Calculated properties

formula; space group; case; theory; specific surface energy [J/m²]
ZrCuSn2; P4/nmm, No. 129; (113) facet; r2SCAN; 1.1